Computed values

Ca₄Sn₂SeS₇ (Pm)
functional: PBEsol
remark: doubtful
static permittivity: 16